Simulation summary

1. near-interfacial V_O in an amorphous Y2O3/SiO2 bilayer, both layers amorphous, 1.7 Å into the amorphous Y2O3 from interface 1, at a site bonded to 4 Y: HISS (remark: one site in one model; shallow levels aren't counted; a lower structure may be missing) stable charge with the Fermi level at the VBM of amorphous Y2O3 2 e, stable charge with the Fermi level at the CBM of amorphous Y2O3 0.00 e